Computed values

Within GFN1-xTB (tight binding), Ga₄NP₃ [P3m1, no. 156] (+2% uniaxial strain along [1-100], other dimensions held) is found to have an energy difference ΔE with respect to the unstrained lattice of 3.099 meV per atom and an applied uniaxial stress (σ > 0 for tension) of 2.379 GPa.
PbMgSe₂ [Pmmn, no. 59] (+4.5% shear strain between [010] and [100]) was studied in rev-vdW-DF2, where its energy difference ΔE with respect to the unstrained lattice equals 7.206 meV per atom and its shearing stress (τ) equals 1.767 GPa.
Within r²SCAN, LaAgSbF [P4/nmm, no. 129] (-2% uniaxial strain along [001]) is found to have an energy difference ΔE with respect to the unstrained lattice of 1.299 meV per atom and an applied uniaxial stress (σ > 0 for tension) of -0.846 GPa.
Within SevenNet-0 (machine-learned potential), V₂NbGa₂ [P4/mbm, no. 127] (-0.8% uniaxial strain along [110]) (remark: doubtful: it relaxed to a cell whose proportions differ from the given one's by over 8%) is found to have an energy difference ΔE with respect to the unstrained lattice of 0.259 meV per atom and an applied uniaxial stress (σ > 0 for tension) of -0.700 GPa.
Within GGA-PBEsol, Ta5Mn4Ni [P4/mmm] (+3% biaxial strain in the (001) plane) is found to have an energy difference ΔE with respect to the unstrained lattice of 28.25 meV per atom and an average in-plane stress (σ_xx + σ_yy)/2 (tensile > 0) of 10.89 GPa.
CsKCu₂C₄ [P4/mmm, no. 123] (+0.5% biaxial strain in the (001) plane) was studied in r²SCAN, where its energy difference ΔE with respect to the unstrained lattice equals 0.101 meV per atom and its average in-plane stress (σ_xx + σ_yy)/2 (tensile > 0) equals 0.202 GPa.
GeSi₂ [P-3m1, no. 164] (-2.4% biaxial strain in the (0001) plane) was studied in GFN1-xTB (tight binding), where its energy difference ΔE with respect to the unstrained lattice equals 14.95 meV per atom and its average in-plane stress (σ_xx + σ_yy)/2 (tensile > 0) equals -4.404 GPa.
Within PET-MAD-S 1.6 (machine-learned potential), Ca₃Cu₂O₅ [Immm, no. 71] (-1% biaxial strain in the (010) plane) is found to have an energy difference ΔE with respect to the unstrained lattice of 1.736 meV per atom and an average in-plane stress (σ_xx + σ_yy)/2 (tensile > 0) of -2.381 GPa.
Within rev-vdW-DF2, PbS [P63mc] (+2% biaxial strain in the (0001) plane) is found to have an energy difference ΔE with respect to the unstrained lattice of 3.675 meV per atom and an average in-plane stress (σ_xx + σ_yy)/2 (tensile > 0) of 1.014 GPa.
Nb5Te4 [I4/m] (+1% uniaxial strain along [001]) was studied in PET-OMat-S (machine-learned potential), where its energy difference ΔE with respect to the unstrained lattice equals 0.287 meV per atom and its applied uniaxial stress (σ > 0 for tension) equals 0.411 GPa.
Sn6Ge5Si [P3m1] (-2.4% biaxial strain in the (0001) plane, other dimensions held) was studied in SevenNet-l3i5 (machine-learned potential), where its energy difference ΔE with respect to the unstrained lattice equals 11.29 meV per atom and its average in-plane stress (σ_xx + σ_yy)/2 (tensile > 0) equals -2.699 GPa.
Ti3Te4 [R-3] (+2% biaxial strain in the (0001) plane, other dimensions held) was studied in r²SCAN, where its energy difference ΔE with respect to the unstrained lattice equals 4.724 meV per atom and its average in-plane stress (σ_xx + σ_yy)/2 (tensile > 0) equals 1.264 GPa.
Within GGA-PBEsol, TaIrCo4 [F-43m] (-0.75% biaxial strain in the (001) plane) is found to have an energy difference ΔE with respect to the unstrained lattice of 1.968 meV per atom and an average in-plane stress (σ_xx + σ_yy)/2 (tensile > 0) of -3.271 GPa.
Within LDA, PbSnSe₂ [Amm2, no. 38] (+2% uniaxial strain along [010], other dimensions held) is found to have an energy difference ΔE with respect to the unstrained lattice of 3.077 meV per atom and an applied uniaxial stress (σ > 0 for tension) of 1.845 GPa.
Within GGA-PBEsol, Cs₃RbOI₂ [Immm, no. 71] (-1% biaxial strain in the (001) plane) is found to have an energy difference ΔE with respect to the unstrained lattice of 0.787 meV per atom and an average in-plane stress (σ_xx + σ_yy)/2 (tensile > 0) of -0.285 GPa.
Within HSE06, SC16 gallium(III) arsenide [Pa-3, no. 205] (+1.6% biaxial strain in the (001) plane) is found to have an energy difference ΔE with respect to the unstrained lattice of 4.771 meV per atom and an average in-plane stress (σ_xx + σ_yy)/2 (tensile > 0) of 2.239 GPa.
YLu₂Sc₃Pd₆ [Immm, no. 71] (-0.5% uniaxial strain along [001]) was studied in PET-OMat-S (machine-learned potential), where its energy difference ΔE with respect to the unstrained lattice equals 0.120 meV per atom and its applied uniaxial stress (σ > 0 for tension) equals -0.399 GPa.
SrCaMg4Al4N8 [P1] (+2.25% biaxial strain in the (001) plane) was studied in GGA-PBEsol, where its energy difference ΔE with respect to the unstrained lattice equals 9.485 meV per atom and its average in-plane stress (σ_xx + σ_yy)/2 (tensile > 0) equals 5.513 GPa.
Y₅Cu₄Ga [P4/mmm, no. 123] (+1.2% uniaxial strain along [001]) was studied in PET-MAD-S 1.6 (machine-learned potential), where its energy difference ΔE with respect to the unstrained lattice equals 0.785 meV per atom and its applied uniaxial stress (σ > 0 for tension) equals 0.970 GPa.
Within LDA, ZnPo (zinc polonide) [P6₃mc, no. 186] (+3% biaxial strain in the (0001) plane) is found to have an energy difference ΔE with respect to the unstrained lattice of 15.20 meV per atom and an average in-plane stress (σ_xx + σ_yy)/2 (tensile > 0) of 2.562 GPa.
Within GGA-PBEsol, Fr3KBr4 [Cmmm] (+3% uniaxial strain along [010]) is found to have an energy difference ΔE with respect to the unstrained lattice of 3.104 meV per atom and an applied uniaxial stress (σ > 0 for tension) of 0.706 GPa.
Sn₂Si₅C [I-4, no. 82] (+3.6% biaxial strain in the (001) plane, other dimensions held) was studied in r²SCAN, where its energy difference ΔE with respect to the unstrained lattice equals 32.17 meV per atom and its average in-plane stress (σ_xx + σ_yy)/2 (tensile > 0) equals 6.710 GPa.
rock-salt YN [Fm-3m] (-1% uniaxial strain along [001]) was studied in GGA-PBEsol, where its energy difference ΔE with respect to the unstrained lattice equals 1.492 meV per atom and its applied uniaxial stress (σ > 0 for tension) equals -3.320 GPa.
CuV₃O₈ [C2/m, no. 12] (-1% biaxial strain in the (010) plane) was studied in r²SCAN (remark: doubtful), where its energy difference ΔE with respect to the unstrained lattice equals 12.58 meV per atom.